transition-state theory on rev-vdW-DF2//r2SCAN+rVV10 run on amorphous Al2O3 with 7.2 OH per nm², reaction C6H13S* + H* → HexSH at a full inhibitor layer of hexanethiol (bound by HexSH + OH* → C6H13S* + H2O; 4.5 per nm²), 1.11 nm² cell (remark: r2SCAN+rVV10 missed its lab check on layers' densities and losses; one patch of a glass that a learned potential made; the slab has a lower form) finished: Arrhenius activation energy of the forward reaction (250 °C) = 0.97 eV, log10 of the rate constant of the forward reaction in s⁻¹ (250 °C) = 4.0, log10 of the reverse rate constant in s⁻¹ (250 °C) = 6.3, Arrhenius activation energy of desorption of the gaseous product (250 °C) = 1.38 eV, log10 of the rate constant of desorption of the gaseous product in s⁻¹ (250 °C) = 6.0